formula	symmetry	method	remark	result
Sn₃SSe₂	P-3m1	GGA-PBE	doubtful	C44 45.26 GPa; Poisson's ratio νH in the Hill approximation 0.242; aggregate compressional wave velocity VP 4.063 km s⁻¹; S-wave velocity of the polycrystalline material 2.371 km s⁻¹; Debye temperature from elastic constants 260.5 K
TiRuTe	F-43m	GGA-PBEsol	-	C44 58.48 GPa; Poisson's ratio νH in the Hill approximation 0.339; aggregate compressional wave velocity VP 5.404 km s⁻¹; S-wave velocity of the polycrystalline material 2.666 km s⁻¹; Debye temperature from elastic constants 336.8 K
ordered HgS₀.₅Se₀.₅	P3m1	SevenNet-0 (machine-learned potential)	-	C44 8.57 GPa; Poisson's ratio νH in the Hill approximation 0.390; aggregate compressional wave velocity VP 2.814 km s⁻¹; S-wave velocity of the polycrystalline material 1.194 km s⁻¹; Debye temperature from elastic constants 130.8 K
rutile HfO₂	-	PET-MAD-S 1.6 (machine-learned potential)	-	C44 109.2 GPa